Within HSE06, ordered Ge₀.₁₂₅Si₀.₈₇₅ [Pm] is found to have a calculated smallest direct gap of 1.003 eV.

Within GW (G₀W₀@PBE), GeHfO₄ [Cmmm] is found to have a calculated smallest direct gap of 3.061 eV.

SnO2 [Fd-3m] was studied in PBEsol+U, where its calculated smallest direct gap equals 1.615 eV. Measurements on SnO2 (P42/mnm) find a band gap of 3.5 eV (n-type electrode).

A two-dimensional (2D) nanosheet of TiSSe was studied in GFN1-xTB (tight binding), where its calculated smallest direct gap equals 0.747 eV.

W2Mo2S3Se5 [Pm] (+2.4% biaxial strain in the (001) plane, other dimensions held) was studied in HSE06@PBE, where its calculated smallest direct gap equals 1.657 eV.

A two-dimensional (2D) nanosheet of ordered InTe₀.₂₅Se₀.₂₅S₀.₅ was studied in r2SCAN, where its calculated smallest direct gap equals 1.808 eV.

Within LDA, CuInW₂O₈ [P2] is found to have a calculated smallest direct gap of 0.758 eV.

In3AlN4 [Cm] (+0.75% biaxial strain in the (001) plane) was studied in RPBE, where its calculated smallest direct gap equals 0.325 eV.